r²SCAN gives Ga$_3$RhLa in Cmcm a reflectance (450 nm) of 48 %, a reflectance (550 nm) of 47 %, a reflectance (633 nm) of 53 % and a reflectance (650 nm) of 53 %.

r²SCAN gives Al$_2$InPt$_9$ in P4/mmm a states at the Fermi level of 0.68 per eV per atom.